Simulation summary

| Crystal | Space group | Theory | Result |
|---|---|---|---|
| Sr5Ca3Mn3Ti5O24 | P1 | hybrid DFT (HSE06) | highest Mn on-site moment magnitude within atom-centered spheres 2.57 Bohr magnetons |
| orthorhombic BiAu10La | Pmmm | DFT (r2SCAN) | density of states at the Fermi level 0.36 per eV per atom |